Q: What does PBE0-D3(BJ)/SMD//B3LYP-D4 with no outer waters give for the aqueous equilibrium [TaO(OH)4(H2O)]⁻ + C6H6O2 ⇌ [TaO(C6H4O2)(OH)2(H2O)]⁻ + 2 H2O (ligand, in any protonation state: catecholate) (remark: not checked against measurements, and ωB97M-V/SMD's mean absolute error on binding constants is 8.1 log units)?
A: The logarithmic equilibrium constant log K at 25 °C is 9.8.

Task: estimate the ωB97M-V/SMD//B3LYP-D4 with 12 explicit outer waters plus a DLPNO-CCSD(T) correction found without them result for the exchange reaction C₄H₆O₅ + [SiO(OH)₃]⁻ ⇌ H₂O + [Si(C₄H₄O₅)(OH)₃]⁻ in aq. solution (ligand, in any protonation state: L-malate) (remark: not checked against measurements, and ωB97M-V/SMD's mean absolute error on binding constants is 1.8 log units).
Answer: logarithmic equilibrium constant log K at 25 °C 4.9

Task: estimate the r²SCAN-D4/SMD//B3LYP-D4 with 12 explicit outer waters result for the reaction [TiO(OH)₄]²⁻ + C₃H₄O₄ ⇌ [TiO(C₃H₂O₄)(OH)₂]²⁻ + 2 H₂O in aqueous solution (ligand, in any protonation state: malonate) (remark: not checked against measurements, and ωB97M-V/SMD's mean absolute error on binding constants is 1.8 log units).
Answer: logarithmic equilibrium constant log K at 25 °C 13.7

Q: What does PBE0-D3(BJ)/SMD//B3LYP-D4 with 12 explicit outer waters give for the aqueous equilibrium [NbO(OH)4(H2O)]⁻ + C2H5NO2 ⇌ [NbO(C2H4NO2)(OH)3]⁻ + 2 H2O (ligand, in any protonation state: glycinate) (remark: not checked against measurements, and ωB97M-V/SMD's mean absolute error on binding constants is 1.8 log units)?
A: The logarithmic equilibrium constant log K at 25 °C is 3.4.